Computed values

adsorbed Al(CH3)2 on NiAl(110) (mixed Al/Ni termination, PF3 precoverage 3.2 nm⁻²), surface cell area 0.94 nm²
functional: r²SCAN+rVV10//rev-vdW-DF2
remark: the same calculation in rev-vdW-DF2 missed its lab check on clean surfaces
formation energy referenced to solid Al and gas-phase CH4 and H2: 0.32 eV
change in adsorption energy relative to the clean surface (positive = weaker binding): 0.15 eV

CH2CH2I on the (111) surface of rhodium precovered with 3.0 PF3 species per nm², surface cell area 1.01 nm²
functional: r²SCAN+rVV10//rev-vdW-DF2
remark: the same calculation in rev-vdW-DF2 missed its lab check on clean surfaces; an adsorbed state may be short-lived; the slab's lower magnetic state isn't used
formation energy w.r.t. CH4(g) + HI(g) + H2(g): 0.60 eV

CH3CHCHCH2 on the (100) surface of iridium
functional: optB88-vdW//rev-vdW-DF2
remark: the same calculation in rev-vdW-DF2 missed its lab check
ΔEf [CH4(g)/H2(g) reference]: 1.73 eV

NH2 on the (321) surface of molybdenum precovered with 1.2 C6H6 species per nm², surface cell area 1.67 nm²
functional: r²SCAN+rVV10//rev-vdW-DF2
remark: the same calculation in rev-vdW-DF2 missed its lab check on clean surfaces
ΔEf [NH3(g)/H2(g) reference]: -1.81 eV

interstitial F in amorphous Ga-Zn-O with an Ga/Zn atomic ratio of 2/1, site where it relaxes to a fluoride ion in the -1 charge state, F coordinated to Ga (2.05 Å) and Zn (2.05 Å), Fermi level at the CBM, relative to ½F2
functional: HISS
remark: a learned potential made the glass; not checked against measurements; one site in one model; includes a lasting rearrangement of the glass
E^f (q = -1): -4.63 eV

CCHCH2CHC on the (111) surface of platinum
functional: r²SCAN+rVV10//rev-vdW-DF2
remark: the same calculation in rev-vdW-DF2 missed its lab check
ΔEf [CH4(g)/H2(g) reference]: 4.55 eV

adsorbed SiH2I on NiSi(111) (mixed Ni/Si termination, CH2CHCH2 precoverage 1.7 nm⁻²), surface cell area 1.16 nm²
functional: r²SCAN+rVV10//rev-vdW-DF2
remark: the same calculation in rev-vdW-DF2 missed its lab check on clean surfaces
formation energy w.r.t. SiH4(g) + HI(g) + H2(g): -1.95 eV
change in adsorption energy relative to the clean surface (positive = weaker binding): 0.01 eV

F on O's site in amorphous InGaZnO4 (cooled at 270 K/ps), mean over 3 sites with 1 In + 1 Ga around the defect's anion, Fermi level at the conduction band minimum, against ½F2 and ½O2
functional: DFT-HSE06
remark: a learned potential made the glass; not checked against measurements
E^f (q = +1): -1.04 eV

atomic Al adsorbed on Al/Co-terminated CoAl(110) precovered with 6.6 O per nm², 0.91 nm² cell
functional: optB88-vdW//rev-vdW-DF2
remark: the same calculation in rev-vdW-DF2 missed its lab check on clean surfaces
formation energy against Al(s): -0.98 eV
change in adsorption energy relative to the clean surface (positive = weaker binding): -0.38 eV

Hf(CpH)(NH2)Cp adsorbed on Hf/N-terminated HfN(100)
functional: rev-vdW-DF2
remark: this method missed its lab check
formation energy referenced to solid Hf and gas-phase CH4, NH3 and H2: 7.33 eV

interstitial O near the SiO2/Si0.75Ge0.25(001) interface, with Si0.75Ge0.25 strained to match Si, 0.1 Å into the Si0.75Ge0.25 from interface 1, bonded to 2 Si at charge 0, bonded to 2 Si at charge -2, Fermi level at the VBM of Si0.75Ge0.25, against O2 molecules
functional: DFT-HSE06
remark: one site in one model; not checked against measurements
defect formation energy E_f for q = 0: -3.90 eV

near-interface V_Ga, fully strained (pseudomorphic) In0.5Ga0.5As on InP(001), 2.3 Å into the In0.5Ga0.5As from interface 1, at a site bonded to 4 As, Fermi level at the VBM of In0.5Ga0.5As, against α-Ga
functional: DFT-HSE06
remark: one site in one model; the defect moves or rebonds away from this site; a hybrid's energy for a metal is a doubtful reference; not checked against measurements
defect formation energy E_f for q = +3: 3.06 eV
defect formation energy E_f for q = +2: 3.23 eV

an Al vacancy near the interface of pseudomorphic Al0.5Ga0.5N on GaN(0001), 1.6 Å into the Al0.5Ga0.5N from interface 1, the Ga face, (0001), of GaN against Al0.5Ga0.5N, at a site bonded to 4 N, Fermi level at the VBM of GaN, against fcc Al
functional: DFT-r2SCAN
remark: one site in one model; not checked against measurements
defect formation energy E_f for q = 0: 9.29 eV
defect formation energy E_f for q = -1: 10.19 eV
defect formation energy E_f for q = -2: 11.50 eV
defect formation energy E_f for q = -3: 13.14 eV

SiO2/4H-SiC(1-100) interface with one nearby Si atom replaced by C, 0.3 Å into the amorphous SiO2 from interface 1, at a site bonded to 1 C + 3 O, Fermi level at the VBM of 4H-SiC, against graphite and Si
functional: DFT-HSE06
remark: one site in one model; involves a charge that breaks a bond of the interface's own; not checked against measurements
defect formation energy E_f for q = -1: 9.03 eV

Al(Me-amd) adsorbed on Al/Ru-terminated RuAl(110), Me-amd: N,N'-dimethylacetamidinate
functional: r²SCAN+rVV10//rev-vdW-DF2
remark: the same calculation in rev-vdW-DF2 missed its lab check; the slab's lower magnetic state isn't used
formation energy referenced to solid Al and gas-phase CH4, NH3 and H2: 2.12 eV

interstitial O near the orthorhombic HfO2(100)/amorphous SiO2 interface, 0.1 Å into the orthorhombic HfO2 from interface 1, bonded to 4 Hf at charge +1, bonded to 3 Hf at charge -2, Fermi level at the VBM of orthorhombic HfO2, against O2 molecules
functional: DFT-HSE06
remark: one site in one model; its depth differs with its charge; not checked against measurements
defect formation energy E_f for q = -1: 4.54 eV
defect formation energy E_f for q = -2: 6.43 eV